Simulation summary

DFT (r2SCAN) run on 4H-silicon carbide, B-F pair (B_Si–F_C), global-minimum configuration found for each charge state (remark: not checked against measurements) finished: V_rel (q = +2, EF = VBM) = -2.3 Å³, V_rel (q = +2, EF = CBM) = -1.6 Å³, linear strain dependence of the formation energy under in-plane biaxial tension on (001), defect charge +2, Fermi level pinned at the valence band edge = -25 meV/%, strain sensitivity of the defect formation energy under [100] uniaxial tensile stress, signed minimum over orientations (q = +2, Fermi level at VBM) = -45 meV/%, maximum strain derivative of the defect formation energy over orientations, uniaxial tension along [100], charge state +2, Fermi level at the VBM = 60 meV/%
DFT (r2SCAN) run on zinc-blende ZnS (space group F-43m), O-vacancy pair (O_S–V_S), most stable configuration on the diffusion path (remark: a rival form or path lies close; not checked against measurements) finished: defect relaxation volume for q = 0 = -37.4 Å³
DFT (r2SCAN) run on IGZO (InGaZnO4) (space group P2/m), Ga-site Fe, cation-ordered cell, minimum-energy defect configuration for every charge state (remark: not checked against measurements) finished: V_rel (q = +1, EF = VBM) = 0.9 Å³, V_rel (q = +1, EF = CBM) = 4.1 Å³
DD-r2SCAN run on gallium nitride (GaN), N-site Si, global-minimum configuration found for each charge state (remark: not checked against measurements) finished: V_rel (q = -1, EF = VBM) = 18.4 Å³, V_rel (q = -1, EF = CBM) = 12.4 Å³, linear strain dependence of the formation energy under in-plane biaxial tension on (001), defect charge -1, Fermi level pinned at the valence band edge = -321 meV/%, strain coefficient of the formation energy for uniaxial stress along [100], tension positive, charge state q = -1, EF = VBM = -108 meV/%
DFT (r2SCAN) run on FeSi-type cobalt monosilicide, Co-site Pt (remark: a doubtful electronic state; not checked against measurements) finished: relaxation volume = 7.3 Å³, rate of change of formation energy with (001) in-plane biaxial tensile strain = -138 meV/%, slope of defect formation energy vs. axial tensile strain, uniaxial stress in the [100] direction = -50 meV/%
DFT (r2SCAN) run on TiSi2 (space group Cmcm), interstitial F, another low site, F next to 1 Si and 2 Ti, 1.18 Å from the nearest ideal Si site (remark: rough, from a coarse k-mesh) finished: relaxation volume = 14.5 Å³
DFT-PBEsol run on fluorite-type cobalt disilicide (space group Fm-3m), Nb-vacancy pair (Nb_Co–V_Co), most stable configuration on the diffusion path (remark: a rival form or path lies close; not checked against measurements) finished: relaxation volume = 8.7 Å³
DFT (r2SCAN) run on BN (space group F-43m), C on N's site next to a vacancy of N, in its lowest form at each charge (remark: not checked against measurements) finished: defect relaxation volume for q = 0 = 0.9 Å³, lowest (most negative or least positive) strain derivative of the formation energy among defect orientations, (001) biaxial tension, q = 0 = -45 meV/%, maximum dE_f/dε over defect orientations for biaxial tensile strain in the (001) plane, charge state 0 = -15 meV/%, rate of change of the formation energy with uniaxial-stress tensile strain along [110], q = 0, lowest value over orientations = -35 meV/%, maximum ∂E_form/∂ε over orientations, uniaxial tension along [110] with lateral relaxation, charge state 0 = -8 meV/%
DFT (r2SCAN) run on triniobium aluminide (Nb3Al) (space group Pm-3n), O at an interstitial site (remark: the lattice has imaginary phonons in one or more functionals; may depend on the cell's size) finished: relaxation volume in a 216-site supercell = 9.0 Å³, minimum interatomic distance between the defect atom and Al = 1.81 angstrom, Bader charge on the O point-defect atom = -1.52 e
DFT (r2SCAN) run on aluminum (Al), Ru substitutional (remark: the same calculation in PBEsol missed its lab check) finished: relaxation volume = -7.8 Å³, rate of change of formation energy with (111) in-plane biaxial tensile strain = 53 meV/%, slope of defect formation energy vs. axial tensile strain, uniaxial stress in the [100] direction = 15 meV/%
hybrid DFT (HSE06) run on beta-gallium(III) oxide (space group C2/m), Ge-vacancy pair (Ge_Ga–V_O), global-minimum configuration found for each charge state (remark: not checked against measurements) finished: V_rel (q = +1, EF = VBM) = -3.0 Å³, V_rel (q = +1, EF = CBM) = 4.4 Å³, linear strain dependence of the formation energy under in-plane biaxial tension on (001), defect charge +1, Fermi level pinned at the valence band edge = 77 meV/%, strain coefficient of the formation energy for uniaxial stress along [100], tension positive, charge state q = +1, EF = VBM = -58 meV/%
DFT (r2SCAN) run on bixbyite In2O3 (space group Ia-3), interstitial Co, in the lowest form on its migration path (remark: a rival form or path lies close; not checked against measurements) finished: V_rel (q = +2, EF = VBM) = 7.9 Å³, V_rel (q = +2, EF = CBM) = 18.7 Å³